compound  symmetry  case  functional  remark  top optical phonon [cm⁻¹]
tetragonal O (oxygen)  P4₂/mnm  at 1.5 GPa  rVV10  without LO-TO splitting  1536